Calculated properties

| formula | space group | functional | result |
|---|---|---|---|
| SrBiAs | Cmcm, orthorhombic | r²SCAN+rVV10 | cell volume per atom 30.0 Å³/atom |
| K2IF | P4/nmm | r²SCAN+rVV10 | m*_DOS (electrons) 0.40 m_e; effective density of states in the conduction band at room temperature 6.4e+18 cm^-3; energy separation to the next conduction band 0.58 eV; effective mass of a hole (m*h) 2.9 m_e; m*_DOS,h 6.0 m_e; NV (300 K) 3.7e+20 cm^-3 |
| Tl8HgO4 | C2/m, monoclinic | r²SCAN+rVV10 | real part ε1 of the complex permittivity for 633 nm light 8.3; imaginary part of the dielectric function at 633 nm 7.8 |
| Mg5Au6Sn | Cmmm, orthorhombic | r2SCAN meta-GGA | interband ε2 at 3 eV 5.2; interband ε2 at 5 eV 3.1 |
| C10H14MnO9 | P-1, triclinic | r²SCAN+rVV10 | elastic stiffness constant C45 2.5 GPa; elastic stiffness constant C46 -1.9 GPa; elastic stiffness constant C56 -2.6 GPa |
| Co3Mn5O16 | Cm, monoclinic | r²SCAN+U | net spin moment 0.08 μ_B/atom |
| RbFeCrF6 | C2, monoclinic | r²SCAN+U | average Bader volume per Rb atom 26.9 Å³; average Bader volume per Fe atom 10.2 Å³; average Bader volume per Cr atom 7.5 Å³; average Bader volume per F atom 15.7 Å³ |
| TmAgSi | P-62m, hexagonal | r2SCAN meta-GGA | average Bader volume per Tm atom 15.6 Å³; average Bader volume per Ag atom 20.1 Å³; average Bader volume per Si atom 21.9 Å³ |
| NaAgZr2F11 | P-1, triclinic | r2SCAN meta-GGA | asymptotic Curie temperature 0.92 K |
| LaIr5 | P6/mmm, hexagonal | r2SCAN meta-GGA | product of resistivity and electron mean free path along the least favourable axis 9.48 ×10⁻¹⁶ Ω m² |
| LaAuTe | P4/nmm, tetragonal | r²SCAN+rVV10 | Drude plasma frequency 0.52 eV; root mean square (RMS) electron velocity on the Fermi surface 2.83 ×10⁵ m/s; ρ0λ product 568 ×10⁻¹⁶ Ω m²; minimum unscreened plasma frequency 0.32 eV; largest principal plasma frequency 0.60 eV; ρ0λ along the best axis 471 ×10⁻¹⁶ Ω m² |
| Y5In2Si2 | Cmce, orthorhombic | r2SCAN meta-GGA | lightness in the CIE L*a*b* color space 74; a* value 0.00; CIELAB b* (+ yellow, − blue) 5; C* value in CIELAB color space 5 |
| Sc2HfSi2 | P4/mbm, tetragonal | r2SCAN meta-GGA | cell volume per atom 18.9 Å³/atom |
| CaAg2Al2 | P4/nmm | r2SCAN meta-GGA | formation energy from the elements -0.25 eV atom⁻¹ |
| AuSb2Xe2F12 | P-1, triclinic | r²SCAN+rVV10 | first-neighbor distance r(Sb–F) 1.87 angstrom; first-neighbor distance r(Au–F) 2.15 angstrom; first-neighbor distance r(Au–Xe) 2.73 angstrom |
| Na3Mn2Te4 | C2/c, monoclinic | r²SCAN+rVV10 | average Bader volume per Na atom 10.4 Å³; average Bader volume per Mn atom 15.9 Å³; average Bader volume per Te atom 49.9 Å³ |